DFT results

Ca2MgIr2Sn3 (Cm) was studied in DFT (r2SCAN), where its C11 equals 108 GPa, its C12 equals 42.3 GPa, its C13 equals 46.5 GPa, its C22 equals 144 GPa, its C23 equals 74.3 GPa and its C33 equals 115 GPa.

Within r2SCAN+rVV10, C16H6O10V2 (I4122) is found to have a 300 K effective density of valence-band states NV of 1.4e+20 cm⁻³, a separation of the two highest valence bands in the VBM spin channel of 0.25 eV and an absolute energy difference between the majority- and minority-spin VBMs of 1.30 eV.